Computed values

trigonal La2HfN3 (P-3m1) was studied in r2SCAN meta-GGA, where its bulk modulus equals 169 GPa.
Within r2SCAN meta-GGA, Sr8Ru15P16 (P-4m2) is found to have a bulk modulus of 91 GPa.